Computed values

crystal & system & functional & remark & C 1s BE (vs. E_vac of the adsorbate-free surface, one-point calibration to experiment) [eV] \\
\hline
OH-terminated α-cristobalite SiO₂(101) bearing 4.9 single Si–OH groups per square nanometer & C atom (in C6H17HfN2Se; bonded to 3 H and N; one of 2 alike) of the adsorbed product of the step O-Hf(NEtMe)3* + H2Se → O-Hf(NEtMe)2(SeH)* + HNEtMe (earlier: Hf(NEtMe)4 binds at O-H and loses NEtMe as HNEtMe), coverage 0.61 per nm² & r²SCAN ΔSCF on r²SCAN+rVV10 geometries & its lab check passed, but had no case like this; the product may have lower forms & 290.60 \\